DFT results

nickel at the Σ13 (31-40)[0001] symmetric tilt boundary of hexagonal close-packed Ru, Ru substitutional site, 3.2 Å off the boundary plane, 1 solute/0.83 nm² by r2SCAN meta-GGA (remark: this method missed its lab check) => E_seg relative to a substitutional site in bulk Ru (negative if bound) -0.19 eV